Calculated properties

| compound | symmetry | system | method | remark | result |
|---|---|---|---|---|---|
| monoclinic BAl$_2$N$_3$ | Cc, no. 9 | - | r²SCAN | - | lowest optical phonon at the zone centre (negative if imaginary) 258.4 cm⁻¹; mean electronic relative permittivity 4.482; long-wavelength refractive index (mean over directions) 2.117 |
| trigonal CaMn$_2$As$_2$ | P$\bar{3}$m1, no. 164 | - | PET-OMat-S (machine-learned potential) | not the ground state | lowest optical phonon at the zone centre (negative if imaginary) 94.22 cm⁻¹ |
| rhombohedral Rb$_2$ScInBr$_6$ | R3, no. 146 | on the lattice of K2ScInBr6 | GGA-PBEsol | - | lowest optical phonon at the zone centre (negative if imaginary) 25.61 cm⁻¹; mean electronic relative permittivity 4.063; long-wavelength refractive index (mean over directions) 2.016 |
| tetragonal Pt$_2$CoAl | P4/mmm, no. 123 | - | HSE12 | - | lowest optical phonon at the zone centre (negative if imaginary) 102.1 cm⁻¹ |